We ran detailed balance with unit sticking on r2SCAN+rVV10//rev-vdW-DF2 on adsorbed Mo(C6H6)(CO)3 on Mo(110) (remark: the same calculation in rev-vdW-DF2 missed its lab check on binding energies) and found that its log10 of the desorption rate constant in s⁻¹ (200 °C) is -42.2, its log10 of the desorption rate constant in s⁻¹ (300 °C) is -31.3 and its log10 of the desorption rate constant in s⁻¹ (400 °C) is -23.6.